[WC] BiO₆PbSrTa [Amm2, orthorhombic], Amm2 ordered phase, 0% dissimilar pairs (remark: doubtful: it includes the strain energy of another functional's geometry): energy relative to the Amm2 order with 100% unlike pairs = -4.636 meV/atom